Formula & Space group & Theory & Elastic modulus C$_{33}$ [GPa] & Elastic modulus C$_{44}$ [GPa] & Isotropic Poisson ratio (VRH) & Polycrystalline longitudinal elastic wave velocity v$_l$ [km/s] & Transverse acoustic velocity v$_T$ in polycrystalline form [km/s] & θ$_D$ from elastic constants [K] \\
\hline
Cu2 Si1 & No. 189 & DFT-PBEsol & 216.6 & 15.45 & 0.393 & 5.302 & 2.224 & 327.6 \\
Ba1 N1 Nb1 O2 & No. 99 & DFT-PBEsol & 102.6 & 82.91 & 0.240 & 5.862 & 3.427 & 467.8 \\
As2 Be2 Ca1 & No. 164 & DFT-PBEsol & 147.2 & 36.23 & 0.233 & 5.921 & 3.493 & 445.5 \\
Cs1 F6 Tl1 Zr1 & No. 149 & DFT-PBEsol & 12.40 & 6.66 & 0.345 & 2.317 & 1.127 & 131.2 \\